DFT results

According to PET-OMat-S (machine-learned potential), ordered AlSb0.5As0.5 (space group P4/mmm) has a formation energy of 0.00 eV/atom. At the DFT (r2SCAN) level, Mg4Cd2Te5Se (space group P1) shows a formation energy of -0.94 eV/atom. According to AM05, PbTiSe3 (space group P-1) (remark: doubtful: it includes the strain energy of another functional's geometry) has a formation energy of -0.78 eV/atom. At the PET-OMat-S (machine-learned potential) level, NiSi2Y (space group R-3m) shows a formation energy of -0.78 eV/atom. According to hybrid DFT (HSE06), ordered Ba2Zn0.5Cd0.5 (space group Cmmm) has a formation energy of -0.18 eV/atom. At the hybrid DFT (HSE06) level, Ca3InN (space group Pm-3m) shows a formation energy of -0.61 eV/atom. According to DFT-LDA, palladium(IV) oxide (PdO2) (space group P6_3mc) (remark: doubtful: it includes the strain energy of another functional's geometry) has a formation energy of -0.72 eV/atom. According to SevenNet-0 (machine-learned potential), AgAsBiLiO6 (space group R3) has a formation energy of -1.06 eV/atom. At the DFT-LDA level, N5TaTi2W2 (space group P3m1) shows a formation energy of -1.33 eV/atom. At the r²SCAN+rVV10 level, Co4PdSc5 (space group P4/mmm) shows a formation energy of -0.39 eV/atom. At the DFT (PBEsol) level, ordered Ge0.1Si0.9 (space group I-4) shows a formation energy of 0.00 eV/atom. According to DFT-LDA, ordered Hf0.75Ti0.25C (space group Pmmm) has a formation energy of -0.95 eV/atom. At the DFT-LDA level, C2LiS2 (space group C2/m) shows a formation energy of -0.09 eV/atom. At the hybrid DFT (HSE06) level, B2CMg2 (space group C2/m) (remark: doubtful) shows a formation energy of 0.38 eV/atom. According to DFT-LDA, NiPdV4 (space group Cmmm) (remark: doubtful: it includes the strain energy of another functional's geometry) has a formation energy of -0.14 eV/atom. According to DFT (PBEsol), CaYC4 (space group Cmmm) has a formation energy of -0.09 eV/atom. According to DFT-LDA, CSi5 (space group P3m1) has a formation energy of 0.28 eV/atom. At the PET-OMat-S (machine-learned potential) level, LaSc2In3Te6 (space group Cm) shows a formation energy of -0.91 eV/atom. At the DFT (PBEsol) level, Be2Li3NaSTe3 (space group Cm) shows a formation energy of -0.78 eV/atom. According to hybrid DFT (HSE06), BiPTl2 (space group I-42d) has a formation energy of 0.19 eV/atom. According to optPBE-vdW, P2Te5 (space group Fdd2) (remark: doubtful: it relaxed to a cell whose proportions differ from the given one's by over 8%) has a formation energy of 0.19 eV/atom. According to optB88-vdW, caesium tin bromide (CsSnBr3) (space group R-3c) (remark: doubtful: it includes the strain energy of another functional's geometry) has a formation energy of -1.54 eV/atom. At the DFT (PBEsol) level, CuRhW2 (space group Pmm2) shows a formation energy of 0.07 eV/atom. According to DFT (r2SCAN), Fr4CuBr3 (space group Cmmm) has a formation energy of -1.37 eV/atom. At the hybrid DFT (HSE06) level, As2Ga5N6Sb3 (space group P3m1) (remark: doubtful: it includes the strain energy of another functional's geometry) shows a formation energy of 0.12 eV/atom. At the rSCAN level, I6K2LaRb (space group R3) (remark: doubtful: it includes the strain energy of another functional's geometry) shows a formation energy of -1.86 eV/atom. At the r²SCAN+rVV10+SOC level, CGe9 (space group R3m) shows a formation energy of 0.27 eV/atom. According to hybrid DFT (HSE06), Cu4K2LiNaSe4 (space group C2/m) has a formation energy of -0.80 eV/atom. According to DFT (PBEsol), barium carbodiimide (BaCN2) (space group R-3m) has a formation energy of -0.85 eV/atom. In experiments on BaCN2 (phase not stated), the formation enthalpy is -63.8 kcal/mol (298 K). According to DFT (PBEsol), AlAsB5P5 (space group Pm) has a formation energy of -0.21 eV/atom. At the WC level, Al3As4GaIn2Sb2 (space group Cm) (remark: doubtful: it includes the strain energy of another functional's geometry) shows a formation energy of -0.21 eV/atom. According to SCAN+rVV10, niobium(IV) sulfide (NbS2) (space group P6_3/mmc) has a formation energy of -1.23 eV/atom. In the lab, NbS2 (phase not stated) shows a formation enthalpy of -356 kJ/mol (298.15 K).